Computed values

| compound | system | functional | remark | a_iso(¹⁴N) [MHz] | nitrogen-14 anisotropic hyperfine parameter (A∥ − a)/2 [MHz] | ¹⁴N nuclear quadrupole coupling constant [MHz] | asymmetry parameter of the electric-field-gradient (EFG) tensor | N↑ − N↓ in the atom's Voronoi cell [electrons] | site-projected net spin of s character (PAW sphere) [electrons] |
|---|---|---|---|---|---|---|---|---|---|
| beta-Si₃N₄ | Fe_Si, charge +1, spin 5/2, about Cs symmetry, nucleus: N with 2 Si at 1.70 to 1.72 Å and 1 Fe at 1.84 Å, 1.84 Å from the atom with the most spin, mean of 2 alike | DFT-HSE06 | a state with opposed spins is lower; not HSE06's ground state | 2.94 | 1.18 | -1.16 | 0.38 | 0.138 | 0.006 |